DFT results

DFT (r2SCAN) gives Ge2Bi2SeTe4 (Cm, monoclinic) an average Bi-site bond length (6 nearest neighbors) of 3.106 angstrom.
DFT (r2SCAN) predicts that Ga2PSb (R3m, rhombohedral) ((0001) in-plane biaxial strain of -1%) has a cell parameter a of 4.056 angstrom, a lattice parameter c of 20.24 angstrom, a density of 5.048 g/cc, an average nearest-neighbor distance of 2.428 angstrom, a shortest Ga–neighbor distance in the first coordination shell of 2.353 angstrom and a distance from Ga to its farthest first-shell neighbor of 2.649 angstrom.
DFT (r2SCAN) gives yttrium oxide (P21/m, monoclinic) a shortest O–neighbor distance in the first coordination shell of 2.189 angstrom and a distance from O to its farthest first-shell neighbor of 2.699 angstrom.
DFT-PBEsol predicts that WVC2 (Pmm2, orthorhombic) has a near-Fermi-level density of states (DOS, window half-width ≈ 0.2 eV) of 0.745 states/eV per atom and an average electron speed at the Fermi level of 2.944 10⁵ m/s.